First-principles data

Hf2Se3Te [Pm], sheet, 2 layers / HSE06+D3 / cleavage energy 0.26 J m-2
orthorhombic ordered Sc₀.₅In₀.₅N [Pmmm], neutral indium vacancy (V_{In}) (site 1 of 2), 24-site supercell / HSE06 (remark: doubtful: the moment doesn't fit the electron count, so bands are partly filled on this k-mesh) / computed max. energy gap near EF 1.310 eV / computed energy separation between the highest filled and lowest empty states 0.000 eV / total magnetization of the cell 2.5 Bohr magnetons / largest single-site spin moment (m_max) 0.528 Bohr magnetons
Y6AsSe5 [C2/m], Cl substituting for Se (site 2 of 3), 1 in 15 / PBEsol / density of states N(E) averaged over approximately EF ± 0.4 eV 0.465 states/eV per atom
V₂Mo, film, in (110) orientation,, roughly 11 angstroms thick / PBEsol / computed band gap 0.00 eV
(100)-oriented orthorhombic ordered Mg₀.₄Cd₀.₂Zn₀.₄Se surface [Imm2], 6.2 Å thin film / N12 (remark: doubtful: it includes the strain energy of another functional's geometry) / surface energy σ 0.35 J m-2
Sr2Pd3AlSi4 [P-4m2], neutral Si-on-Pd antisite (5-fold site), 30-atom cell / PBEsol / density of states N(E) averaged over approximately EF ± 0.4 eV 0.341 states/eV per atom
(112̄0)-oriented rhombohedral Sc₄IrCu₂In surface [R3̄m], 9.3 Å thin film / HSE06 (remark: doubtful: it includes the strain energy of another functional's geometry) / surface energy σ 1.30 J m-2
Cr4CuTe8 [F-43m] / HSE06 / magnetic moment per atom 0.85 μB/atom
(101̄0)-oriented hexagonal ScZr₂Zn₆ surface [P6/mmm], 12.8 Å thin film / LDA / work function φ 4.61 eV
orthorhombic Nb₂V₃W₃ [Cmmm] / r2SCAN / transverse wave speed cT in a polycrystalline solid 2.004 km/s / elastic-constant Debye temperature TD 271.3 K
orthorhombic ordered In₀.₄Ga₀.₆N [Imm2], cadmium-for-gallium substitution (Cd_{Ga}) (site 2 of 2), 1/9 substitution / r2SCAN+rVV10 (remark: doubtful: the moment doesn't fit the electron count, so bands are partly filled on this k-mesh) / total magnetization of the cell 0.750 Bohr magnetons / largest single-site spin moment (m_max) 0.132 Bohr magnetons
monoclinic AuInSn [Cm], zinc-for-indium substitution (Zn_{In}) (site 2 of 4), 1/12 substitution / r2SCAN / density of states N(E) averaged over approximately EF ± 0.4 eV 0.352 states/eV per atom